At the r2SCAN + SOC level, Pb3La5P (P63/mcm) (remark: The undoped crystal's own electrons and holes change the coefficient by 10 μV/K or more up to 10²⁰ per cm³ at 300 K, up to 10²¹ at 600 K and up to 10²¹ at 900 K, and the second set's often at heavier doping and lower temperature too. Those values, of which some even have their sign reversed, hang on the gap, and on giving electrons and holes the same relaxation time. r2SCAN can close a real gap) shows a Seebeck coefficient α at room temperature without doping of -48 μV/K.
According to r2SCAN + SOC, Hg5Te4S (R3m) (remark: The undoped crystal's own electrons and holes change the coefficient by 10 μV/K or more up to 10¹⁹ per cm³ at 300 K, up to 10²⁰ at 600 K and up to 10²⁰ at 900 K, and the second set's often at heavier doping and lower temperature too. Those values, of which some even have their sign reversed, hang on the gap, and on giving electrons and holes the same relaxation time. r2SCAN usually makes a gap too narrow) has a Seebeck coefficient α at 600 K without doping of -5 μV/K.
At the HSE06 + SOC level, Ag3InAl2Se6 (I-4) shows an undoped thermopower at 900 K with ∇T along a of -812 μV/K and a Seebeck coefficient along c at zero doping and T = 900 K of -841 μV/K.
According to HSE06 + SOC, hexagonal GST225 has an undoped thermopower at 600 K with ∇T along a of 94 μV/K, an undoped thermopower at 900 K with ∇T along a of 51 μV/K, a Seebeck coefficient along c at zero doping and T = 300 K of 87 μV/K and a Seebeck coefficient along c at zero doping and T = 900 K of 215 μV/K.
According to r2SCAN + SOC, FeSi4P4 (P1) (remark: The undoped crystal's own electrons and holes change the coefficient by 10 μV/K or more up to 10¹⁸ per cm³ at 900 K, and the second set's often at heavier doping and lower temperature too. Those values hang on the gap, and on giving electrons and holes the same relaxation time. r2SCAN usually makes a gap too narrow. HSE06 gives these bands a gap of 1.76 eV) has an intrinsic Seebeck coefficient along the least conductive principal axis at 600 K of 183 μV/K.
According to r2SCAN + SOC, Bi4SiSe7 (P-3m1) (remark: The undoped crystal's own electrons and holes change the coefficient by 10 μV/K or more up to 10¹⁹ per cm³ at 300 K, up to 10²⁰ at 600 K and up to 10²¹ at 900 K, and the second set's often at heavier doping and lower temperature too. Those values, of which some even have their sign reversed, hang on the gap, and on giving electrons and holes the same relaxation time. r2SCAN usually makes a gap too narrow. HSE06 gives these bands a gap of 0.22 eV) has a Seebeck coefficient along c at zero doping and T = 300 K of 68 μV/K, a Seebeck coefficient along c at zero doping and T = 600 K of 143 μV/K and a Seebeck coefficient along c at zero doping and T = 900 K of 133 μV/K.
According to r2SCAN + SOC, AlZr3C2 MAX phase (P63/mmc) (remark: The undoped crystal's own electrons and holes change the coefficient by 10 μV/K or more up to 10²¹ per cm³ at 300 K, up to 10²¹ at 600 K and up to 10²¹ at 900 K, and the second set's often at heavier doping and lower temperature too. Those values hang on the overlap, and on giving electrons and holes the same relaxation time. r2SCAN can close a real gap. HSE06 gives these bands no gap) has a Seebeck coefficient along c at zero doping and T = 300 K of -3 μV/K, a Seebeck coefficient along c at zero doping and T = 600 K of -6 μV/K and a Seebeck coefficient along c at zero doping and T = 900 K of -12 μV/K.
According to HSE06 + SOC, VAg3Se2S2 (Cmm2) (remark: The electrons are so heavy that they may hop rather than move in bands, which the calculation assumes) has a Seebeck coefficient α at 900 K without doping of 800 μV/K.
According to r2SCAN + SOC, BiSb3Te3S3 (Cm) (remark: The undoped crystal's own electrons and holes change the coefficient by 10 μV/K or more up to 10¹⁸ per cm³ at 300 K, up to 10¹⁹ at 600 K and up to 10¹⁹ at 900 K, and the second set's often at heavier doping and lower temperature too. Those values hang on the gap, and on giving electrons and holes the same relaxation time. r2SCAN usually makes a gap too narrow. HSE06 gives these bands a gap of 0.27 eV) has a Seebeck coefficient α at 900 K without doping of -16 μV/K.
At the r2SCAN + SOC level, Li4Ba3Sb4 (Immm) (remark: The undoped crystal's own electrons and holes change the coefficient by 10 μV/K or more up to 10²⁰ per cm³ at 300 K, up to 10²⁰ at 600 K and up to 10²⁰ at 900 K, and the second set's often at heavier doping and lower temperature too. Those values, of which some even have their sign reversed, hang on the overlap, and on giving electrons and holes the same relaxation time. r2SCAN can close a real gap. HSE06 gives these bands a gap of 0.02 eV) shows a Seebeck coefficient α at room temperature without doping of 3 μV/K.
At the HSE06 + SOC level, ScCuCaTe2Se (Cmcm) shows an undoped thermopower at 600 K with ∇T along a of -2 μV/K.
At the HSE06 + SOC level, Sn2Mg3Ba (C2/m) shows a thermoelectric power of the undoped crystal along its second-best conducting axis at 900 K of -7 μV/K.
At the r2SCAN + SOC level, TaCuS3 (Pnma) (remark: The undoped crystal's own electrons and holes change the coefficient by 10 μV/K or more up to 10¹⁹ per cm³ at 600 K and up to 10²⁰ at 900 K, and the second set's often at heavier doping and lower temperature too. Those values, of which some even have their sign reversed, hang on the gap, and on giving electrons and holes the same relaxation time. r2SCAN usually makes a gap too narrow) shows a Seebeck coefficient α at 900 K without doping of -28 μV/K.
At the HSE06 + SOC level, AuSr2P (P21/m) shows a S (undoped, highest-σ direction, 600 K) of -748 μV/K, a S (undoped, highest-σ direction, 900 K) of -538 μV/K, a thermoelectric power of the undoped crystal along its second-best conducting axis at 600 K of 40 μV/K, a thermoelectric power of the undoped crystal along its second-best conducting axis at 900 K of 102 μV/K, an intrinsic Seebeck coefficient along the least conductive principal axis at 600 K of 322 μV/K and an intrinsic Seebeck coefficient along the least conductive principal axis at 900 K of 102 μV/K.
According to r2SCAN + SOC, BiCa3Sb (Pmmn) (remark: The undoped crystal's own electrons and holes change the coefficient by 10 μV/K or more up to 10¹⁸ per cm³ at 600 K and up to 10¹⁹ at 900 K, and the second set's often at heavier doping and lower temperature too. Those values hang on the gap, and on giving electrons and holes the same relaxation time. r2SCAN usually makes a gap too narrow) has a Seebeck coefficient α at 900 K without doping of 0 μV/K.
According to r2SCAN + SOC, AgSr2SbO6 (P21/c) (remark: The undoped crystal's own electrons and holes change the coefficient by 10 μV/K or more up to 10¹⁸ per cm³ at 900 K, and the second set's often at heavier doping and lower temperature too. Those values hang on the gap, and on giving electrons and holes the same relaxation time. r2SCAN usually makes a gap too narrow) has a Seebeck coefficient α at 900 K without doping of -237 μV/K.
According to HSE06 + SOC, In2Ca4N (I41/amd) has a Seebeck coefficient along c at zero doping and T = 300 K of 4 μV/K and a Seebeck coefficient along c at zero doping and T = 600 K of 10 μV/K.
According to HSE06 + SOC, Ge5Te4Se (C2/m) has a S (undoped, highest-σ direction, 900 K) of 108 μV/K.
According to HSE06 + SOC, Cu2GeO3 (Cc) has a S (undoped, highest-σ direction, 900 K) of -712 μV/K, a thermoelectric power of the undoped crystal along its second-best conducting axis at 900 K of -900 μV/K and an intrinsic Seebeck coefficient along the least conductive principal axis at 900 K of -572 μV/K.
At the r2SCAN + SOC level, As2SeS2 (P21/c) (remark: The undoped crystal's own electrons and holes change the coefficient by 10 μV/K or more up to 10¹⁸ per cm³ at 900 K, and the second set's often at heavier doping and lower temperature too. Those values hang on the gap, and on giving electrons and holes the same relaxation time. r2SCAN usually makes a gap too narrow. HSE06 gives these bands a gap of 1.80 eV) shows a thermoelectric power of the undoped crystal along its second-best conducting axis at 900 K of -45 μV/K, an intrinsic Seebeck coefficient along the least conductive principal axis at 600 K of 67 μV/K and an intrinsic Seebeck coefficient along the least conductive principal axis at 900 K of 22 μV/K.
At the r2SCAN + SOC level, Bi3AsS6 (P21/m) (remark: The undoped crystal's own electrons and holes change the coefficient by 10 μV/K or more up to 10¹⁸ per cm³ at 600 K and up to 10²⁰ at 900 K, and the second set's often at heavier doping and lower temperature too. Those values, of which some even have their sign reversed, hang on the gap, and on giving electrons and holes the same relaxation time. r2SCAN usually makes a gap too narrow. HSE06 gives these bands a gap of 0.95 eV) shows a Seebeck coefficient α at room temperature without doping of -658 μV/K.
According to HSE06 + SOC, Bi4Te3S3 (R3m) has an undoped thermopower at room temperature with ∇T along a of 5 μV/K, an undoped thermopower at 600 K with ∇T along a of -8 μV/K and an undoped thermopower at 900 K with ∇T along a of -28 μV/K.
At the HSE06 + SOC level, MoW3S8 (P-6m2) shows an undoped thermopower at 600 K with ∇T along a of -185 μV/K.
At the HSE06 + SOC level, PbIn4Sr3 (Cmcm) shows a Seebeck coefficient along c at zero doping and T = 900 K of -25 μV/K.